Q: What does r²SCAN on HSE06 geometries give for La at the Hf position complexed with Al at the Hf position in monoclinic HfO2 (charge -1, spin 1/2, about C1 symmetry, nucleus: O with 1 Al at 1.87 Å, 1 O at 2.11 Å, 1 Hf at 2.13 Å and 1 La at 2.47 Å, with the most spin) (remark: this charge is never the stable one; in a test radical the isotropic part was over 25% off the all-electron value)?
A: The ¹⁷O isotropic hyperfine coupling constant is -89.6 MHz and the ¹⁷O anisotropic hfi parameter (A∥ − a)/2 is -75.7 MHz.

Q: What does HSE give for Hf on Al's site next to a vacancy of Al in θ-Al2O3 (C2/m) (charge 0, spin 1, on the Al site with 4 O at a mean 1.77 Å and the Al site with 4 O at a mean 1.77 Å, about Cs symmetry, nucleus: O with 3 Al at 1.76 to 1.88 Å, 2.67 Å from the atom with the most spin, mean of 2 alike) (remark: the ground state is unsure)?
A: The ¹⁷O isotropic hyperfine coupling constant is -0.88 MHz, the ¹⁷O anisotropic hfi parameter (A∥ − a)/2 is -2.14 MHz, the ¹⁷O CQ is 2.76 MHz, the electric field gradient asymmetry parameter is 0.18, the spin-up minus spin-down electron count in the atom's Voronoi cell is 0.021 electrons and the PAW-sphere p spin population of the atom is 0.019 electrons.

Q: What does DD-PBE0 on HSE06 geometries give for Ca on Zr's site next to Si on Zr's site in monoclinic ZrO2 (P21/c) (charge -1, spin 1/2, about C1 symmetry, nucleus: O with 1 O at 2.13 Å and 3 Zr at 2.18 to 2.26 Å, with the most spin) (remark: this charge is never the stable one)?
A: The ¹⁷O isotropic hyperfine coupling constant is -66.7 MHz, the ¹⁷O anisotropic hfi parameter (A∥ − a)/2 is -101 MHz, the ¹⁷O CQ is -10.4 MHz and the spin-up minus spin-down electron count in the atom's Voronoi cell is 0.644 electrons.